CoCuO4 (Cmmm); MACE-MPA-0 (machine-learned potential) (remark: without LO-TO splitting); highest zone-center phonon: 579 cm⁻¹
zinc-blende SiGe (F-43m); DFT (PBEsol); calculated smallest direct gap: 1.624 eV
In₂AlGaP₂As₂ (C2, monoclinic); DFT (PBEsol); volume: 24.0 Å³ per atom
Sn2SSe (R-3m), (11-20) surface, 4.1 Å film; DFT (PBEsol); mean distance to the nearest neighbour: 2.650 Å; distance between the film's outermost nuclei: 2.084 Å; shortest distance between two atoms: 2.617 Å